Compound	Symmetry	Case	Functional	Remark	Result
bare Cu(111)	-	O atom (bonded to H and C) of intact adsorbed ethylene glycol, coverage 1.14 per nm²	r2SCAN ΔSCF on r2SCAN+rVV10 geometries	not checked against measurements	core-level O 1s binding-energy shift (relative to O bonded to H and C in gaseous glycol, 1.43 Å from its heavy neighbour, after adding the adsorbate-free surface's work function) -1.77 eV; initial-state part of the O 1s shift (relative to O bonded to H and C in gaseous glycol, 1.43 Å from its heavy neighbour, after adding the adsorbate-free surface's work function) 0.81 eV; final-state (screening) part of the O 1s shift (relative to O bonded to H and C in gaseous glycol, 1.43 Å from its heavy neighbour, after adding the adsorbate-free surface's work function) -2.58 eV
Y adatom on Al/Y-terminated C15 Al2Y(110)	-	ideal cut, lowest-energy termination	RPBE	the same calculation in r2SCAN missed its lab check on pure metals' adatoms; its lowest form is Y on Al's site plus Al adatom; a lower path may exist; uses lower magnetic states in which it wasn't relaxed; this ideal face wouldn't be stable in equilibrium	barrier height for migration crosswise to [-110] 2.24 eV; Q⊥ (E_f + Em) for diffusion perpendicular to [-110], stoichiometric crystal at 300 °C 2.59 eV; ETS − E(lowest metastable state) on the migration path across [-110] 1.91 eV
amorphous oxide with a metal composition of In:Ga:Zn = 5:1:6	-	O atom (bonded to 1 In, 1 Ga and 1 Zn; to 2 In, 1 Ga and 1 Zn without the defect; 2.60 Å from the defect) at an O vacancy holding two H (charge +2; as one H on metal and a hydroxyl; the missing O was bonded to 2 In and 1 Ga; nearest metals Ga at 1.7 Å, In at 2.1 Å, Zn at 3.2 Å, In at 3.3 Å and Zn at 3.4 Å)	r²SCAN	not checked against measurements; a learned potential made the glass; without the cell's charged background, about 0.2 eV higher per unit of positive charge; with the core hole its sign may differ	O 1s binding energy shift in the initial-state approximation, relative to the O mean in the pristine film 0.77 eV; defect-induced initial-state shift in the O 1s binding energy of the same atom -0.24 eV
bare Ru(0001) vs. a-InGaZnO4 (6.9 OH/nm²)	-	initial uptake of bis(ethylcyclopentadienyl)ruthenium after the inhibitor (dimethylamino)trimethylsilane (100 Pa; a full layer wherever it stays), precursor at 10 Pa	transition-state theory on optB88-vdW//r2SCAN+rVV10 (no better than guessing on published processes)	r2SCAN+rVV10 missed its lab check on sticking probabilities; first steps on ideal surfaces, not a film's selectivity; one patch of a glass that a learned potential made; the slab has a lower form; this approach missed its lab check on selectivity; uptake on InGaZnO4 may be too low; uptake on Ru(0001) is rough	log10 of the uptake rate ratio of Ru(0001) to InGaZnO4 at 150 °C 52.5; log10 of the uptake rate ratio of Ru(0001) to InGaZnO4 at 250 °C 42.5; log10 of the uptake rate ratio of Ru(0001) to InGaZnO4 at 350 °C 35.7
IGZO	P2/m, no. 10	Fe_Ga, with its cations ordered, net spin 4 μB at charge +1 and 5 μB at charge 0	DD-r2SCAN	such values missed their lab check	lattice relaxation energy in charge state +1, starting from the relaxed structure of charge state 0 0.86 eV; Huang–Rhys factor on the q = +1 potential energy surface, starting from the q = 0 structure 18; accepting-mode phonon energy ħΩ for charge state +1, along the +1/0 configuration coordinate 43 meV; lattice relaxation energy in charge state 0, starting from the relaxed structure of charge state +1 1.16 eV; Huang–Rhys factor on the q = 0 potential energy surface, starting from the q = +1 structure 24; accepting-mode phonon energy ħΩ for charge state 0, along the +1/0 configuration coordinate 45 meV
native-oxide model for ruthenium consisting of a disordered RuO2 layer on Ru(0001) with 3.8 OH per square nanometre	-	reaction MoCl5 → MoCl4* + Cl* at a full inhibitor layer of bis(dimethylamino)dimethylsilane (bound by SiMe2(NMe2)2 + H* → SiC4H12N* + C2H7N; 1.9 per nm²), 1.57 nm² cell	optB88-vdW//r2SCAN+rVV10	not checked against measurements; its electronic state is in doubt; one patch of a glass that a learned potential made; other bonds change too	reaction energy to the adsorbed products, relative to the separated reactants -1.78 eV
zinc oxide	P63mc, no. 186	wurtzite structure, in tension along [0001], other stresses relaxed	HSE06 on r2SCAN geometries	on a coarse k-mesh that may miss the band edges	Eg at σ_max(r2SCAN) 1.65 eV
rock-salt MgO	-	(111) film clamped to the lattice of TiN, space group Fm-3m, pseudocubic axes a ≤ b ≤ c	GGA-PBEsol	the same calculation in r2SCAN+rVV10 missed its lab check; functionals give different space groups; r2SCAN+rVV10 missed a lab check of how strain shifts anatase's soft mode	soft TO mode frequency for E ∥ a 394 cm-1; polar soft-mode frequency ωSM along b 394 cm-1; ω_soft (E ∥ c) 394 cm-1; fractional soft-mode contribution to ε_ion along a 0.67; fraction of the b-axis ionic permittivity due to the soft mode 0.67; soft-mode share of the c-axis lattice permittivity 0.67
amorphous oxide with a metal composition of In:Ga:Zn = 3:1:2	-	Ga atom (bonded to 4 O; 2.43 Å from the defect) at interstitial H (charge +1; as a hydroxyl; nearest metals Ga at 2.4 Å, In at 2.6 Å, In at 2.6 Å, Zn at 2.7 Å and In at 2.8 Å)	r²SCAN	such values missed their lab check; a learned potential made the glass	⁷¹Ga QCC (C_Q) -10.2 MHz; EFG asymmetry parameter η 0.88
a-SiO2 with a surface OH coverage of 4.1 per nm²	-	Mo(C6H6)2 adsorbed, 1.45 nm² cell	r2SCAN+rVV10	not checked against measurements; a structure isn't fully relaxed; one patch of a glass that a learned potential made; the slab has a lower form	energy of molecular adsorption, with negative values meaning bound -1.07 eV
free-standing pristine h-BN monolayer with one Al adatom	-	-	HSE06+rVV10 on r2SCAN+rVV10 geometries	the same calculation in r2SCAN+rVV10 missed its lab check	E_bind at the most favourable binding site, free-atom reference, positive when bound 0.32 eV; transition-state energy for penetration relative to the free atom 5.78 eV
Hf_Mo–V_S complex in free-standing monolayer 2H-MoS2	-	-	HSE	such values missed their lab check	trap level Et − Ev (2−/−) 1.92 eV; trap depth Ec − Et (2−/−) 0.30 eV; vacuum-referenced (-1/-2) charge transition level -4.46 eV